{"compound": "orthorhombic Ba6TeS4", "space_group": "Cmcm", "method": "r2SCAN+rVV10", "E_f [eV/atom]": -2.13}
{"compound": "monoclinic Sr8SbP4", "space_group": "C2/m", "method": "r2SCAN+rVV10", "C44 [GPa]": 13.3, "C25 [GPa]": 0.8}